DFT results

clean Mo(110) surface versus an a-SiO2 surface with 4.1 OH groups per nm², initial uptake of MoCl5 after the inhibitor pentanenitrile (100 Pa; a full layer wherever it stays), precursor pressure at the surface 10 Pa / transition-state theory on r2SCAN+rVV10 (no better than guessing on published processes) (remark: this method missed its lab check on sticking probabilities; first steps on ideal surfaces, not a film's selectivity; one patch of a glass that a learned potential made; the slab has a lower form; this approach missed its lab check on selectivity; uptake on Mo(110) may be too high; uptake on SiO2 may be too low) / base-10 logarithm of the uptake rate on Mo(110) relative to SiO2 at 250 °C 1.0 / base-10 logarithm of the uptake rate on Mo(110) relative to SiO2 at 400 °C 1.6